Computed values

Crystal, System, Theory, Remark, Activation energy Ea (reference: reactants adsorbed separately) [eV]
the reaction CH2CH* + O* → C2H2* + OH* on Cu(111), -, r2SCAN+rVV10//rev-vdW-DF2, the same calculation in rev-vdW-DF2 missed its lab check, 0.92
the reaction Al(CH3CH(CH2)CH3)3* + ScCl3* → Al(CH3CH(CH2)CH3)3Cl* + ScCl2* on Al/Sc-terminated Al3Sc(111), -, RPBE//rev-vdW-DF2, "only an estimate, as no saddle converged; the top lies below the separated reactants or products", 0.80
reaction Me-amd* + O* → CH3NC(CH3)NCH2* + OH* on Ru(10-11), "Me-amd: N,N'-dimethylacetamidinate", RPBE//rev-vdW-DF2, -, 1.64
reaction Ti(CH3CH(CH3)O)4* + H* → Ti(CH3CH(CH3)O)3* + CH3CH(CH3)OH* on Al-terminated γ-TiAl(110), -, rev-vdW-DF2, this method missed its lab check, 2.12
reaction Ti(N(CH3)2)2(C2H5)Cl* + H* → Ti(N(CH3)2)2Cl* + C2H6* on Al-terminated Al3Ti(110), -, optB88-vdW//rev-vdW-DF2, the same calculation in rev-vdW-DF2 missed its lab check, 0.57
the reaction Mo(NH2)Cl4* + H* → Mo(NH2)Cl3* + HCl* on Mo/N-terminated β-Mo2N(001), -, optB88-vdW//rev-vdW-DF2, "the same calculation in rev-vdW-DF2 missed its lab check; only an estimate, as no saddle converged", 1.69
reaction Rh(C2H4)2(acac)* + H* → Rh(C2H4)2* + Hacac* on Rh(111), "Hacac: acetylacetone (enol), acac: acetylacetonate", RPBE//rev-vdW-DF2, "only an estimate, as no saddle converged", 0.68
conversion of adsorbed Al(C₂H₅)₂ and adsorbed Ta(CH₃)₃Cl₂ into adsorbed Al(C₂H₅)₂Cl and adsorbed Ta(CH₃)₃Cl on Al-terminated Al₃Ta(110), -, RPBE//rev-vdW-DF2, "an adsorbed state has a lower form, perhaps behind a barrier; a lower minimum lies just before the saddle", 0.16
reaction MoI4* + SiCl3* → MoI3* + SiCl3I* on Si-terminated hexagonal MoSi2(10-11), -, rev-vdW-DF2, "this method missed its lab check; the surface itself rearranges; close to its periodic image, so may depend on the cell's size; only an estimate, as no saddle converged; further bonds break past the saddle", 0.60
surface reaction H₂(ads) + Cl(ads) → HCl(ads) + H(ads) on Ni-terminated δ-Ni₂Si(100) (lattice parameters b < a < c), -, optB88-vdW//rev-vdW-DF2, "the same calculation in rev-vdW-DF2 missed its lab check; only an estimate, as no saddle converged", 1.16
adsorbed H₂O + adsorbed Br → adsorbed HBr + adsorbed OH on Si-terminated Mo₃Si(110), -, rev-vdW-DF2, this method missed its lab check, 0.73
reaction Sc(acac)* + H* → Sc* + Hacac* on Sc/Si-terminated ScSi(010) (axes c < a < b), "Hacac: acetylacetone (enol), acac: acetylacetonate", rev-vdW-DF2, "this method missed its lab check; the program warned about an electronic state; the saddle is only one stage's, and another may be higher; DFT didn't follow the whole path", 3.32
CH₃C* + O* -> CH₂C* + OH* on Mo (111), -, r2SCAN+rVV10//rev-vdW-DF2, the same calculation in rev-vdW-DF2 missed its lab check, 0.97
the reaction Co(Me-amd)* + O* → Co(CH3NC(CH3)NCH2)* + OH* on Co(0001), "Me-amd: N,N'-dimethylacetamidinate", rev-vdW-DF2, this method missed its lab check, 1.31
the reaction Ta(NH)Br2* + H* → Ta(NH)Br* + HBr* on N-terminated ε-TaN(10-11), -, RPBE//rev-vdW-DF2, "a much lower path may exist; only an estimate, as no saddle converged", 3.49
step RuH₂* + H* → RuH* + H₂* on the Ru/Si-terminated (110) facet of RuSi in the CsCl structure, -, optB88-vdW//rev-vdW-DF2, "the same calculation in rev-vdW-DF2 missed its lab check; the path may rise further; only an estimate, as no saddle converged", 0.62
CH₃N(C)CH₂CN(CH₂)CH₃* + O* -> CH₃N(C)CH₂CN(CH)CH₃* + OH* on Ni (111), -, optB88-vdW//rev-vdW-DF2, the same calculation in rev-vdW-DF2 missed its lab check, 1.37
the reaction TiCp(NH)* + H* → Ti(NH)* + CpH* on N/Ti-terminated TiN(100), -, r2SCAN+rVV10//rev-vdW-DF2, "the same calculation in rev-vdW-DF2 missed its lab check; only an estimate, as no saddle converged", 2.78
reaction H2* + Cl* → HCl* + H* on Ir(111) precovered with 5.8 I per nm², surface cell area 1.03 nm², RPBE//rev-vdW-DF2, "an adsorbed state may be short-lived; only a state on top of the layer, and a chemisorbed one may have been missed", 0.71
step in which adsorbed Ni(CH₂CHCH₂)₂ and adsorbed H react to give adsorbed Ni(CH₂CHCH₂) and adsorbed CH₃CHCH₂ on Ni/Si-terminated NiSi(111), -, r2SCAN+rVV10//rev-vdW-DF2, the same calculation in rev-vdW-DF2 missed its lab check; a much lower path may exist, 1.76
the reaction TiI4* + SiH3* → TiI3* + SiH3I* on Si-terminated C54-TiSi2(111), -, rev-vdW-DF2, this method missed its lab check, 0.47
step in which adsorbed Hf(NH₂)I and adsorbed H react to give adsorbed Hf(NH₂) and adsorbed HI on Hf/N-terminated HfN(100), -, rev-vdW-DF2, "this method missed its lab check; the program warned about an electronic state; close to its periodic image, so may depend on the cell's size; freeing the products takes more than this barrier; probably too high; only an estimate, as no saddle converged; a reactant or product has no intact minimum", 2.72
reaction RhCl(PF₃)₂* + AlI₂* → Rh(PF₃)₂* + AlClI₂* on the Al/Rh-terminated RhAl(110) surface, -, RPBE//rev-vdW-DF2, "a pose with a barely broken bond is lower; only an estimate, as no saddle converged; the top lies below the separated reactants or products", -0.16
reaction IrCl(CO)₃* + AlI₃* → Ir(CO)₃* + AlClI₃* on the Al/Ir-terminated IrAl(110) surface, -, rev-vdW-DF2, "this method missed its lab check; the barrier may be far too high, as the path may not begin at the reactant's lowest pose; only an estimate, as no saddle converged", 0.73
the reaction ZrI2* + H* → ZrI* + HI* on Si-terminated ZrSi2(021) (axes c < a < b), -, r2SCAN+rVV10//rev-vdW-DF2, "the same calculation in rev-vdW-DF2 missed its lab check; probably too high; only an estimate, as no saddle converged", 2.54